DFT results

Q: What does HSE06@PBE give for an ultrathin sheet of MgPbO2 (P4mm) (2 layers thick)?
A: The ionization potential is 4.8 eV.